DFT results

Compound, System, Functional, Remark, Result
a Si vacancy near the interface of nitrided SiO2 on the polar faces of 4H-SiC, "5.8 Å into the 4H-SiC from interface 1, the Si face, (0001), of 4H-SiC against nitrided SiO2, at a site bonded to 4 C", HSE, one site in one model; the defect moves or rebonds away from this site; includes a wider rearrangement of the stack; this method missed its lab check, "defect level (+1/0) above EV of a-SiO₂ 4.45 eV; thermodynamic transition level (+1/0), energy below the conduction band minimum of amorphous SiO₂ 3.02 eV"
N vacancy near the interface of SiO₂ on the polar faces of GaN, "d = 5.9 Å from interface 2 into GaN, (000-1) N-face of GaN abutting SiO₂, NN: 4 Ga", HSE, one site in one model; this method missed its lab check, "defect level (0/-1) above EV of a-SiO₂ 4.10 eV; thermodynamic transition level (0/-1), energy below the conduction band minimum of amorphous SiO₂ 3.37 eV"